## FrKMnF5 (space group Pmmm, orthorhombic)
r²SCAN results
calculated band gap: 1.67 eV

## CsCuF6 (space group R-3), +1.5% biaxial strain in the (10-10) plane
AM05 results
calculated smallest direct gap: 0.746 eV